crystal & symmetry & case & observed & method & remark & result \\
\hline
AlIn$_4$GaTe$_3$Se$_3$ & - & 2D form, strained -1.5% along both in-plane axes & - & DFT-PBEsol & - & hole mass (harmonic mean over directions) 0.256 m_e; energy relative to the unstrained cell 4.215 meV/atom; mean in-plane stress, positive in tension -1.137 N/m \\
Cu4In3GaO8 & P-3m1 & - & - & DFT-PBEsol & - & theoretical smallest direct gap 0.862 eV \\
Ni5Pd3 & I4/mmm & - & - & DFT-PBE & - & theoretical band gap 0.0 eV \\
rhombohedral Sr$_2$Hg$_4$CdAl & R$\bar{3}$m, #166 & fixed Sr$_2$Hg$_4$CdIn cell & - & WC & - & density of states within about 0.2 eV of the Fermi level 0.470 states/eV per atom \\
Mg3CdZn2O6 & Cm & +1% biaxial strain in the (001) plane & - & LAK & - & theoretical band gap 2.0 eV \\
tetragonal VMn$_2$Al & P4$_2$/mmc, #131 & - & VMn2Al (L21, Fm-3m): ordered moment = 1.5 μB (for Mn, 298 K, neutron powder diffraction) & DFT (r2SCAN) & doubtful & density of states within about 0.4 eV of the Fermi level 0.577 states/eV per atom; largest spin moment on one atom 2.609 μB \\
orthorhombic MnPtTe$_2$ & Pmma, #51 & +2% strain along [100], no Poisson relaxation & - & hybrid DFT (HSE06) & - & net magnetic moment 1.0 μB/atom \\
cubic NiCoAl & F$\bar{4}$3m, #216 & -2.25% biaxial (001) strain at constant perpendicular cell length & - & DFT-PBEsol & - & net magnetic moment 0.3 μB/atom \\
orthorhombic GeSiO$_4$ & Cmmm, #65 & fixed SnSiO$_4$ cell & - & DFT-PBEsol & without LO-TO splitting & highest zone-center phonon frequency 710 cm-1 \\
HfSi2C3 & P3m1 & - & - & HSE06@PBE & - & theoretical smallest direct gap 1.825 eV \\
HfSnTe4 & - & sheet & - & WC & - & density of states within about 0.2 eV of the Fermi level 0.318 states/eV per atom \\
MoReS$_4$ & - & 2D form, strained -1.6% along both in-plane axes & - & DFT-PBE & - & work function 4.5 eV \\
monoclinic sodium hydroxide & P2$_1$/m, #11 & (010) in-plane biaxial strain of +0.75% & - & DFT-PBEsol & doubtful & hole mass (harmonic mean over directions) 1.294 m_e \\
orthorhombic Ta$_8$C$_3$N$_5$ & Pmm2, #25 & Pmm2 site ordering, fraction of unlike pairs = 46% & - & DFT (LDA) & doubtful: it includes the strain energy of another functional's geometry & formation energy -1.1 eV/atom \\
hexagonal PbZnS$_2$ & P$\bar{6}$m2, #187 & at a pressure of 0.5 GPa & - & DFT-PBEsol & - & theoretical band gap 0.9 eV \\
orthorhombic Ba$_2$CdGeO$_5$ & Pmm2, #25 & at a pressure of 6 GPa & - & DFT (r2SCAN) & - & theoretical band gap 0.0 eV \\